Simulation summary

- gas-phase reaction Ru(cymene) + Si(OH)(NH2)3 → RuH(OSi(NH2)3)(cymene), second reactant: a molecular model of a silanol on nitride; surface modeled: silicon nitride; cymene: p-cymene: ωB97X-D3(BJ) (ωB97X-V for some structures) (remark: another of the model's groups binds in the highest saddle, which may lie too low) singlet TS entropy relative to isolated reactants (T = 298 K, p = 1 bar) -225.6 J/(mol K), zero-point energy of the singlet transition state relative to the separated reactants -0.5 kJ/mol